| Compound | Symmetry | Method | Remark | Result |
|---|---|---|---|---|
| Sc6InN7 | C2/m | DFT-PBEsol | doubtful | total (electronic + ionic) dielectric constant 48.6 |
| In4C3N | Pm-3m | DFT-PBE | - | density of states N(E) averaged over approximately E_F ± 0.2 eV 0.539 states/eV per atom |